Simulation summary

PdO2F in #20, -1.5% biaxial strain in the (010) plane
functional: r2SCAN
volume: 11.2 Å³/atom